rev-vdW-DF2//r2SCAN+rVV10 run on methylated a-SiO2 slab modeling SiOCH, bearing 2.8 Si-CH3 groups and 1.4 OH groups per nm², reaction [C7H5O2]* + Ru(tmm)(CO)3 → [C7H5O2]Ru(tmm)(CO)2* + CO (Ru(tmm)(CO)3 = tricarbonyl(trimethylenemethane)ruthenium) at a full inhibitor layer of benzoic acid (bound by PhCOOH + OH* → C7H5O2* + H2O; 0.7 per nm²), surface cell area 1.45 nm² (remark: not checked against measurements; an unconfirmed saddle; one patch of a glass that a learned potential made; the slab may have a lower form) finished: transition-state energy relative to the separated reactants = 1.36 eV, Ea from the adsorbed state = 1.91 eV